First-principles data

crystal	functional	dTS(Ni-N), breaking bond [Å]	transition-state imaginary-mode wavenumber with immobile slab atoms, sign dropped [cm-1]	total net Bader charge of the adsorbed species in the TS geometry [e]	zero-point vibrational energy correction to the forward reaction barrier [eV]
the reaction Ni(CH3NC(CH3)NCH2)* → Ni* + CH3NC(CH3)NCH2* on Ni-terminated δ-Ni2Si(100) (axes b < a < c)	rev-vdW-DF2	2.80	44	-0.40	-0.02
the reaction Ni(CH3NC(CH2)NCH3)* → Ni* + CH3NC(CH2)NCH3* on Si-terminated NiSi2(111)	rev-vdW-DF2	2.09	69	-1.24	-0.02